amorphous SiO2 with 4.1 OH per nm², etch step (*O)2Si(OH)2 + HF(g) + HF(g) → (*O)SiF(OH)2 + *OH + HF(g) (HF breaking the Si-O back bond, with a second HF as the proton's relay), at a site where one Si atom starts bonded to O at 1.60, O at 1.63, O at 1.64, O at 1.64 Å, 1.45 nm² cell
functional: transition-state theory on RPBE//r2SCAN+rVV10
remark: r2SCAN+rVV10 missed its lab check on barriers; a higher saddle may lie on the way; one patch of a glass that a learned potential made; one site of one small amorphous model; the surface is metastable, as it has a lower form
base-10 logarithm of the forward rate constant in s⁻¹ at 25 °C, with the adsorbed state as the initial state: -11.8
base-10 logarithm of the forward rate constant in s⁻¹ at 250 °C, with the adsorbed state as the initial state: -1.9
base-10 logarithm of the forward rate constant in s⁻¹ at 600 °C, with the adsorbed state as the initial state: 3.3